{"formula": "MgB7", "sg": "Imma", "case": "Y substituting for Mg (12-fold site), 1 in 4", "xc": "DFT-LDA", "remark": "doubtful: it includes the strain energy of another functional's geometry", "ΔE_sub [eV]": 0.90}
{"formula": "MnAl2Ge (manganese aluminum germanide)", "sg": "Cmcm", "case": "(001) surface plane, 15.7-Å-thick slab", "xc": "HSE12", "remark": "doubtful", "work function Φ [eV]": 4.06}
{"formula": "Mg4CdZnS6 (magnesium cadmium zinc sulfide)", "sg": "P2/m", "case": "point defect Ag_Cd, 1 out of 4", "xc": "DFT-LDA", "remark": "doubtful", "net magnetic moment of the simulation cell (spin only) [Bohr magnetons]": 0.003, "largest local spin magnetic moment μ_spin [Bohr magnetons]": 0.000}
{"formula": "(010)-oriented LiCNS surface", "sg": "Pnma", "case": "3.6-Å-thick slab", "xc": "r2SCAN+D3(BJ)-ATM", "electron affinity χ [eV]": 1.72}
{"formula": "Nb4Pt", "sg": "C2/m", "xc": "SevenNet-0 (machine-learned potential)", "volume per atom [A^3/atom]": 17.6}
{"formula": "(101)-oriented U2O2Te surface", "sg": "I4/mmm", "case": "7.4-Å-thick slab", "xc": "vdW-DF2", "largest local spin magnetic moment μ_spin [Bohr magnetons]": 2.733}
{"formula": "orthorhombic silicon disulfide", "xc": "DD-r2SCANH", "calculated largest eigenvalue gap in the neighborhood of the Fermi level [eV]": 5.269, "calculated HOMO-LUMO energy gap ΔEHL [eV]": 5.269}
{"formula": "(11-20)-oriented HfTi2SiC4 surface", "sg": "P3m1", "case": "5.0-Å-thick slab", "xc": "HSE", "mean nearest-neighbour (NN) spacing [Å]": 1.928, "separation of the film's two opposite outermost atomic planes [Å]": 3.655, "smallest interatomic separation [Å]": 1.784}